Task: estimate the transition-state theory on r2SCAN+rVV10 result for the etch step (*Si)CF3 + HF(g) → *SiF + CHF3(g) (HF breaking the last C-Si back bond; once the site has reacted with 2 F2; C in place of the reacting Si atom) on Si(100)-(2×1), with one F on each dimer atom (1.18 nm² cell) (remark: this method missed its lab check on barriers).
Answer: log10 of the rate of passage through the TS in s⁻¹ per free site from the gas-phase reactant at 1 Torr and 25 °C -21.7, log10 of the rate of passage through the TS in s⁻¹ per free site from the gas-phase reactant at 1 Torr and 250 °C -11.0, log10 of the rate of passage through the TS in s⁻¹ per free site from the gas-phase reactant at 1 Torr and 600 °C -5.1, log10 of the rate constant in s⁻¹ for passage from the adsorbed state through the TS at 25 °C -18.1, log10 of the rate constant in s⁻¹ for passage from the adsorbed state through the TS at 250 °C -4.9 and log10 of the rate constant in s⁻¹ for passage from the adsorbed state through the TS at 600 °C 2.1

Q: What does transition-state theory on r2SCAN+rVV10 give for the etch step (*O)3GeF + H2O(g) → (*O)2GeF(OH) + *OH (H2O breaking the Ge-O back bond; Ge in place of the reacting Si atom) on α-cristobalite SiO2(101) surface with 4.9 single silanols/nm² (1.63 nm² surface cell) (remark: this method missed its lab check on barriers; a higher saddle may lie on the way)?
A: The log10 of the rate of passage through the TS in s⁻¹ per free site from the gas-phase reactant at 1 Torr and 250 °C is -3.8, the log10 of the rate of passage through the TS in s⁻¹ per free site from the gas-phase reactant at 1 Torr and 600 °C is -1.5, the log10 of the rate constant in s⁻¹ for passage from the adsorbed state through the TS at 25 °C is -8.6, the log10 of the rate constant in s⁻¹ for passage from the adsorbed state through the TS at 250 °C is 0.2 and the log10 of the rate constant in s⁻¹ for passage from the adsorbed state through the TS at 600 °C is 4.8.